Computed values

* ScCoGa5 (P4/mmm): DFT-r2SCAN cell volume per atom 15.8 Å³/atom
* TlZnCl3 (Cmcm): r2SCAN+rVV10 cell volume per atom 23.2 Å³/atom
* KBaMn4P4 (P4/mmm): DFT-r2SCAN cell volume per atom 21.1 Å³/atom
* Ti2TaRu4Si (P4/mmm): DFT-r2SCAN cell volume per atom 14.2 Å³/atom
* MgBeTe2 (I-42d): DFT-r2SCAN cell volume per atom 27.8 Å³/atom
* U2O2Se (P-3m1): DFT-r2SCAN cell volume per atom 18.8 Å³/atom
* NaTa3O6 (Immm): DFT-r2SCAN cell volume per atom 11.8 Å³/atom
* Be2MnO4 (C2/m): r2SCAN+U cell volume per atom 8.3 Å³/atom